First-principles data

Task: estimate the rev-vdW-DF2 result for cyclo[C(CF3)CHC(CF3)OSiO] adsorbed on Rh(211).
Answer: nearest-neighbour C_ads–Rh_surf distance 2.08 Å, nearest-neighbour Si_ads–Rh_surf distance 2.26 Å, longest F–C bond in the adsorbed species 1.37 Å, largest C-C bond length inside the adsorbate 1.52 Å, longest C–O bond in the adsorbed species 1.39 Å and O–Si bond length in the adsorbate 1.72 Å